Computed values

Rb-Au compound RbAu [Pm-3m, no. 221] / r2SCAN / VB1–VB2 splitting 2.29 eV